DFT results

orthorhombic LaYbO3 in Pnma, no. 62 by r2SCAN -> effective density of states in the valence band at room temperature 4.1e+19 cm^-3, spacing between the uppermost valence band and the next one of like spin 0.09 eV, E_VBM − E_VBM(opposite spin) 0.55 eV
triclinic C9H11ClN4 in P-1, no. 2 by r²SCAN+rVV10 -> mean Bader effective charge QB of C 0.54 e, mean Bader effective charge QB of H 0.04 e, mean Bader effective charge QB of N -1.27 e, mean Bader effective charge QB of Cl -0.20 e